Q: What does HSE06 ΔSCF on r²SCAN geometries give for the N vacancy complexed with C on the N site in β-silicon nitride (charge 0, on the N site with 3 Si at 1.73 Å and the N site with 3 Si at 1.73 to 1.74 Å, atom: N with 3 Si at 1.70 to 1.75 Å, 2.9 Å from the defect) (remark: such values missed their lab check)?
A: The N 1s XPS chemical shift vs. the equivalent site in the defect-free crystal is 0.26 eV and the ΔE_B(N 1s) relative to the perfect-crystal N site average is 0.36 eV.

Task: estimate the HSE06 ΔSCF on r²SCAN+rVV10 geometries result for an N atom (in C3H8HfN; bonded to 2 C and Hf) of the adsorbed product of the step O-H* + (O)2Hf(NEtMe)2* → (O)3Hf(NEtMe)* + HNEtMe (earlier: Hf(NEtMe)4 binds at O-H and loses NEtMe as HNEtMe, then the grafted group loses NEtMe as HNEtMe to another O-H) on amorphous SiO2 with 4.1 OH per nm² (coverage 0.69 per nm²) (remark: not checked against measurements; one small patch, and a learned potential made the glass; the surface is metastable, as it has a lower form; the product may have lower forms).
Answer: N 1s binding energy shift vs. N bound to 2 C and Hf in gaseous TEMAH 0.91 eV